At the DFT (r2SCAN) level, AgCaCoH$_{6}$ (space group F$\bar{4}$3m, #216) shows a density of 4.513 g/cm³, a mean distance to the nearest neighbour of 1.725 Å, a lattice constant a of 6.792 Å and a mean distance from the Ag site to its 12 nearest neighbours of 2.407 Å.

According to DFT (r2SCAN), CsGeF$_{3}$ (space group P2$_{1}$/m, #11) has a density of 3.828 g/cm³, a mean distance to the nearest neighbour of 2.088 Å, a lattice constant a of 5.204 Å, a lattice constant b of 6.005 Å, a lattice constant c of 7.688 Å and a β of the conventional cell of 108.5 °.

At the hybrid DFT (HSE06) level, CsRbSr2Bi2 (space group P4mm) shows a density of 4.532 g/cm³, a mean distance to the nearest neighbour of 3.540 Å, a lattice constant a of 5.776 Å, a lattice constant c of 8.915 Å and a mean distance from the Bi site to its 5 nearest neighbours of 3.483 Å.

According to DFT-PBEsol, NiCu$_{2}$Ag (space group P2/m, #10) has a density of 9.784 g/cm³, a mean distance to the nearest neighbour of 2.573 Å, a lattice constant a of 4.459 Å, a lattice constant b of 2.633 Å, a lattice constant c of 8.639 Å and a β of the conventional cell of 100.6 °.